First-principles data

Q: What does DFT-PBE give for yttrium silver oxide (YAgO2) (space group P63/mmc, no. 194)?
A: The lowest Γ-point phonon frequency excluding acoustic modes (imaginary reported as negative) is 30.83 cm⁻¹, the mean electronic dielectric constant ε_∞ is 4.915, the isotropically averaged refractive index n(λ → ∞) is 2.217 and the linear birefringence (e-ray index minus o-ray index) is -0.050.

Q: What does DFT-PBE give for GaAlNP (space group P3m1, no. 156) (+0.8% biaxial strain in the (0001) plane)?
A: The lowest Γ-point phonon frequency excluding acoustic modes (imaginary reported as negative) is 76.30 cm⁻¹.

Task: estimate the MACE-MPA-0 (machine-learned potential) result for tungsten hafnium silicide (WHfSi2) (space group P-6m2, no. 187) (on the lattice of WTiSi2).
Answer: lowest Γ-point phonon frequency excluding acoustic modes (imaginary reported as negative) 86.73 cm⁻¹

Task: estimate the PBE+D3(BJ) result for Mo2Se3Te (space group P3m1) (+2.4% biaxial strain in the (0001) plane, other dimensions held).
Answer: lowest Γ-point phonon frequency excluding acoustic modes (imaginary reported as negative) 27.71 cm⁻¹

Task: estimate the DFT-PBEsol result for wurtzite CdTe (+1% biaxial strain in the (0001) plane, other dimensions held).
Answer: lowest Γ-point phonon frequency excluding acoustic modes (imaginary reported as negative) 25.89 cm⁻¹

Task: estimate the MACE-MPA-0 (machine-learned potential) result for aluminum telluride (Al3Te4) (space group Fd-3m, no. 227).
Answer: lowest Γ-point phonon frequency excluding acoustic modes (imaginary reported as negative) 48.34 cm⁻¹

Q: What does DFT-PBEsol give for strontium magnesium iron hydride (SrMgFeH6) (space group F-43m, no. 216) (remark: doubtful)?
A: The lowest Γ-point phonon frequency excluding acoustic modes (imaginary reported as negative) is 142.9 cm⁻¹.

Task: estimate the DFT-PBE result for α-GeTe (space group R3m) (+1.2% uniaxial strain along [0001]).
Answer: lowest Γ-point phonon frequency excluding acoustic modes (imaginary reported as negative) 104.6 cm⁻¹

Q: What does PET-OMat-S (machine-learned potential) give for tantalum tungsten aluminum carbide (Ta3W3Al2C4) (space group P-3m1, no. 164)?
A: The lowest Γ-point phonon frequency excluding acoustic modes (imaginary reported as negative) is 45.23 cm⁻¹.

Task: estimate the EAM (force field) result for intermetallic CoPtNi2 (space group Pmmm, no. 47).
Answer: lowest Γ-point phonon frequency excluding acoustic modes (imaginary reported as negative) 89.59 cm⁻¹

Task: estimate the PET-OMat-S (machine-learned potential) result for dhcp Al (space group P63/mmc, no. 194) (+2% biaxial strain in the (0001) plane).
Answer: lowest Γ-point phonon frequency excluding acoustic modes (imaginary reported as negative) 75.53 cm⁻¹

Q: What does DFT (LDA) give for Ga3PAsSb (space group P3m1, no. 156)?
A: The lowest Γ-point phonon frequency excluding acoustic modes (imaginary reported as negative) is 44.70 cm⁻¹.